First-principles data

Calculations on Hg₂TiI₆ (P1̄, no. 2) (compare: mixture) with RPBE yield a V_RPBE of 64.35 Å³/atom and a RPBE formation energy of -0.470 eV per atom.
Calculations on TlHgF3 (Pm-3m) (compare: mixture) with RPBE yield a V_RPBE of 20.84 Å³/atom and a RPBE formation energy of -1.455 eV per atom.